Computed values

Formula, System, Method, Remark, ¹⁷O NMR quadrupolar coupling parameter C_Q [MHz], Asymmetry ηQ of the quadrupole coupling tensor
a-InGaZnO4 (cooling rate 270 K/ps), "O atom (bonded to 4 In; 2.29 Å from the defect) at interstitial H (charge -1; as a hydroxyl; nearest metals Zn at 2.2 Å, Zn at 2.3 Å, In at 2.5 Å, In at 2.6 Å and In at 2.7 Å)", r2SCAN meta-GGA, "such values missed their lab check; a learned potential made the glass; metals trap two of the electrons, and in HSE06 such forms are almost never as stable as charge +1; includes a lasting rearrangement of the glass", 2.12, 0.50